Computed values

crystal	space group	system	theory	result
rhombohedral BiNbLi2O6	R3, rhombohedral	neutral point defect Bi_{Nb}, 40-atom simulation cell	r2SCAN meta-GGA	calculated energy gap between occupied and unoccupied states 1.847 eV
tetragonal NiCoFe2 (110) surface	P4/mmm, tetragonal	t_film = 4.1 Å	MEAM (force field)	surface energy per unit area 2.0 J m⁻²